amorphous indium gallium zinc oxide with an atomic ratio of In:Ga:Zn = 2:1:2, O atom (bonded to 2 In and 1 Zn; 2.63 Å from the defect) at an O vacancy holding one H (charge +1; as H on metal; the missing O was bonded to 3 In and 1 Zn; nearest metals In at 1.8 Å, Zn at 2.0 Å, In at 2.2 Å, Ga at 3.5 Å and Zn at 3.7 Å) | HSE06 on r2SCAN geometries (remark: such values missed their lab check; a learned potential made the glass; includes a lasting rearrangement of the glass) | ¹⁷O quadrupole coupling constant (C_Q): 5.81 MHz
amorphous indium gallium zinc oxide with an atomic ratio of In:Ga:Zn = 2:3:1, O atom (bonded to 2 In and 1 Ga; 2.92 Å from the defect) at an O vacancy holding one H (charge -1; as H on metal; the missing O was bonded to 1 In, 2 Ga and 1 Zn; nearest metals In at 1.6 Å, Ga at 2.0 Å, Ga at 2.1 Å, Zn at 2.7 Å and Ga at 3.5 Å) | r2SCAN (remark: such values missed their lab check; a learned potential made the glass; it may ionize in a larger cell; metals trap two of the electrons, and in HSE06 such forms are almost never as stable as charge +1; the sign means little, as η is near 1) | ¹⁷O quadrupole coupling constant (C_Q): 4.30 MHz | η<sub>Q</sub>: 0.96
amorphous indium gallium zinc oxide with an atomic ratio of In:Ga:Zn = 3:2:1, O atom (bonded to 2 In and 2 Ga; 3.13 Å from the defect) at an O vacancy holding one H (charge +1; as H on metal; the missing O was bonded to 1 In, 1 Ga and 1 Zn; nearest metals Ga at 1.8 Å, In at 2.1 Å, Zn at 2.3 Å, Ga at 3.1 Å and In at 3.7 Å) | LAK on r2SCAN geometries (remark: such values missed their lab check; a learned potential made the glass) | ¹⁷O quadrupole coupling constant (C_Q): -2.89 MHz
Ga<sub>2</sub>O<sub>3</sub> (amorphous), O atom (bonded to 3 Ga at 1.89 to 1.97 Å), quenched sample no. 6, free of defects | LAK on r2SCAN geometries (remark: such values missed their lab check; a learned potential made the glass) | ¹⁷O quadrupole coupling constant (C_Q): 4.31 MHz